First-principles data

Calculations on the reaction (Cp)* → cyclo[CCHCHCHCH]* + H* on Si-terminated HfSi(210) (axes b < c < a) with r2SCAN+rVV10//rev-vdW-DF2 (remark: the same calculation in rev-vdW-DF2 missed its lab check) yield an activation barrier from the adsorbed reactant of 1.49 eV.
With HISS, we obtain for the oxygen-vacancy complex with 2 fluorine atoms near the interface of SiO2-capped 4H-SiC(11-20) (0.6 angstroms inside the SiO2 (amorphous) from interface 1) (remark: one site in one model; not checked against measurements) a passivation reaction energy (negative if exothermic) exchanging atoms with F2 molecules (Fermi level at mid-gap of 4H-SiC) of -7.94 eV and a passivation reaction energy (negative if exothermic) from 2 HF, releasing H2 (Fermi level at mid-gap of 4H-SiC) of -1.86 eV.
Calculations on a Cl atom (in Cl3HOTa; bonded to Ta; accepting an H bond from O; one of 2 alike) of the adsorbed product of the step O-TaCl4* + H2O → O-TaCl3(OH)* + HCl (earlier: TaCl5 binds at O-H and loses Cl as HCl) on amorphous InGaZnO4 surface with OH at an areal density of 6.9 nm⁻² (adsorbate coverage of 0.86 per nm²) with PBEsol ΔSCF on r2SCAN+rVV10 geometries (remark: not checked against measurements; one small patch, and a learned potential made the glass; the surface is metastable, as it has a lower form; the product may have lower forms) yield a core-level Cl 2p3/2 binding-energy shift (relative to Cl bonded to Ta in gaseous TaCl5, a mean over 5 such atoms) of -2.42 eV.
With LAK on r2SCAN+rVV10 geometries, we obtain for 2H-stacked MoSe2 (P63/mmc) in which manganese substitutes for 4.17% of the molybdenum atoms (impurity density 6.7×10²⁰ cm⁻³) (bulk, neutral dopants in a periodic supercell, pristine r2SCAN+rVV10 lattice constants, C2v site symmetry, SOC neglected) (remark: not checked against measurements; another form is close in energy, and other methods may prefer it; one dopant per cell can't show mixed charge states) a number of free carriers per dopant in the host's bands of 0.00.
Calculations on the etch step (*N)SiF3 + Cl2(g) → *NCl + SiClF3(g) (Cl2 breaking the last Si-N back bond; once the site has reacted with 2 HF; the site also has a dative bond) on NH2/NH-terminated β-Si3N4(0001) (6.0 NH2/nm², 6.0 NH/nm²) (cell area 1.50 nm²) with transition-state theory on RPBE//r2SCAN+rVV10 (remark: r2SCAN+rVV10 missed its lab check on barriers; a higher saddle may lie on the way; a lower path may exist; other bonds change too; the reference surface relaxed to a lower form) yield a log10 of the rate of crossing the barrier in s⁻¹ (from the gas at 1 Torr, per free site, 25 °C) of -23.5, a log10 of the rate of crossing the barrier in s⁻¹ (from the gas at 1 Torr, per free site, 250 °C) of -12.5 and a log10 of the rate of crossing the barrier in s⁻¹ (from the gas at 1 Torr, per free site, 600 °C) of -6.5.
Calculations on a Hg atom occupying a Sn lattice site (Hg_{Sn}) in rutile SnO2 (P42/mnm) (charge-state-specific ground-state geometry) with HSE06 (remark: the supercell may bias an open shell's anisotropy; not checked against measurements) yield a change in formation energy at a hydrostatic volume change of -1.5% (charge +1, Fermi level at the valence band top) of 18 meV, a change in formation energy at a hydrostatic volume change of +1.5% (charge +1, Fermi level at the valence band top) of -23 meV, a change in formation energy at -2% biaxial strain in the (001) plane (charge +1, Fermi level at the valence band top) of -107 meV, a change in formation energy at +2% biaxial strain in the (001) plane (charge +1, Fermi level at the valence band top) of 57 meV, a change in formation energy at -1% strain under uniaxial stress along [100] (charge +1, Fermi level at the valence band top) of -13 meV and a change in formation energy at +1% strain under uniaxial stress along [100] (charge +1, Fermi level at the valence band top) of 5 meV.
Calculations on SiF2I2* dissociation to SiFI2* and F* on NiSi(010) with mixed Ni/Si termination (indexed with b < a < c) with harmonic transition-state theory on r2SCAN+rVV10//rev-vdW-DF2 (remark: the same calculation in rev-vdW-DF2 missed its lab check on barriers; the path may rise further; only an estimate, as no saddle converged) yield a log10 of the forward rate constant in s⁻¹ (200 °C) of 10.7, a log10 of the forward rate constant in s⁻¹ (300 °C) of 10.9, a log10 of the forward rate constant in s⁻¹ (400 °C) of 11.1, a log10 of the backward rate constant in s⁻¹ (300 °C, per site at unit coverages) of -1.6 and a log10 of the reaction probability per collision from the gas (300 °C) of -0.5.
Calculations on an Al atom (bonded to 4 O at 1.86 to 2.08 Å; 1.6 Å from the defect's centre; 4.1 Å into the amorphous Al2O3 from the interface at the Ga face (0001) of Al0.25Ga0.75N) at an O vacancy (charge 0; 3.6 Å into the amorphous Al2O3 from the interface at the Ga face (0001) of Al0.25Ga0.75N) in a stack of Al2O3/Al0.25Ga0.75N(0001) with PBEsol ΔSCF on HSE06 geometries (remark: atoms' shifts narrowly missed their lab check; one small model of the interface; the glass has partly ordered; the frozen core made Al's shifts 12% off in test molecules) yield a core-level Al 2p binding-energy shift (relative to the same atom without the defect) of -0.78 eV, an initial-state part of the Al 2p shift (relative to the same atom without the defect) of -0.09 eV and a final-state (screening) part of the Al 2p shift (relative to the same atom without the defect) of -0.69 eV.
Calculations on an O atom (bonded to 2 Ga and 1 Zn; to 2 Ga and 2 Zn without the defect; 2.81 Å from the defect) at an O vacancy holding one H (charge +1; as H on metal; the missing O was bonded to 1 Ga and 2 Zn; nearest metals Zn at 1.7 Å, Zn at 2.0 Å, Ga at 2.9 Å, Ga at 3.0 Å and Ga at 3.4 Å) in a-Ga-Zn-O (cation ratio Ga:Zn = 1:1) with r2SCAN (remark: not checked against measurements; a learned potential made the glass; without the cell's charged background, about 0.2 eV higher per unit of positive charge; with the core hole its sign may differ) yield an initial-state O 1s binding-energy shift (relative to its element's mean in the defect-free film) of 0.20 eV and an initial-state O 1s binding-energy shift (relative to the same atom without the defect) of 0.10 eV.
Calculations on the reaction HF(g) → HF(surface, split or whole) on reconstruction of the F-bearing fluorinated (-111) facet of m-HfO2, after HF adsorption (6.1 molecules nm⁻²) (1.31 nm² supercell) with r2SCAN+rVV10 (remark: not checked against measurements; a rebuilt layer, which a real surface needn't reach) yield a mean reaction energy (from zero up to this coverage) of -1.25 eV and a mean reaction energy (from 4.6 per nm² up to this coverage) of -1.11 eV.
Calculations on an O atom (bonded to 1 Zn at 1.99 Å and 2 In at 2.04 Å; 3.5 Å from the defect's centre; 1.2 Å into the amorphous InGaZnO4 from the interface) at an O vacancy with added H (charge +1; 1.3 Å into the amorphous SiO2 from the interface) in a stack of amorphous SiO2 on amorphous InGaZnO4 with HSE06 (remark: one small model of the interface; includes a wider rearrangement of the stack; atoms move off their sites; the passivant doesn't stay bonded at the defect; a lower structure may be missing) yield an intrinsic-atomic-orbital (IAO) charge of O (ground state) of -0.98 e.
Calculations on the gas-phase oxygen transfer RhH(CO)3 + N2O → RhH(O)(CO)3 + N2 with ωB97X-D3(BJ) yield an activation entropy at 298 K and 1 bar (from separated reactants, singlet path) of -118.1 J/(mol K) and a zero-point contribution to the activation enthalpy (from separated reactants, singlet path) of -8.0 kJ/mol.